Computed values

| Crystal | Symmetry | Case | Theory | Remark | Result |
|---|---|---|---|---|---|
| ZrSn2S3Se3 | P3m1 | uniaxial [11-20] strain of -0.75% | r2SCAN+D3(BJ) | - | strain-induced change in total energy 0.505 meV per atom; axial stress under uniaxial loading (tensile positive) -0.888 GPa |
| SrRhSi | P4/nmm | - | DFT-r2SCAN | without LO-TO splitting | maximum zone-center phonon frequency (no LO-TO splitting) 358 1/cm |
| Co3Al2 | R-3m | - | MACE-MPA-0 (machine-learned potential) | - | compression modulus 130 GPa |
| ZrNiCu4 | F-43m | - | DFT-HSE06 | without LO-TO splitting | maximum zone-center phonon frequency (no LO-TO splitting) 354 1/cm |
| ScYAuAg | F-43m | - | DFT-PBEsol | - | average volume per atom 20.9 A^3/atom |
| Pb3GeO8 | P-4m2 | - | DFT-HSE06 | doubtful | calculated bandgap energy 0.41 eV |
| antiperovskite La3AlC | - | - | DFT-PBEsol | - | average volume per atom 27.0 A^3/atom |
| TiSnSe2Te2 | C2/m | same cell size and shape as HfSnSe2Te2 | DFT-HSE06 | - | calculated bandgap energy 0.00 eV |